First-principles data

[HSEsol] orthorhombic WPd2 in Immm, (001) plane strained biaxially by +3%: lowest zone-center optical phonon frequency (negative if imaginary) = 103.6 cm-1
[DFT (r2SCAN)] Föppl-structure LiO, strained +4.5% in shear between [0001] and [11-20]: nearest-neighbor distance averaged over all atoms = 1.768 Å, min. O–1NN distance = 1.528 Å, distance from oxygen to the furthest atom in its first coordination sphere = 1.528 Å
[r2SCAN+D3(BJ)] Bi3SbSe2Te4 in R3m: lattice parameter along the a axis = 4.284 Å, unit cell dimension c = 60.84 Å, density ρ = 7.300 g/cm^3, nearest-neighbor distance averaged over all atoms = 3.000 Å, min. Bi–1NN distance = 2.887 Å, distance from bismuth to the furthest atom in its first coordination sphere = 3.264 Å
[DFT (r2SCAN)] triclinic Ag2HgPbS2TeSe in P1: E_f = -0.2 eV atom⁻¹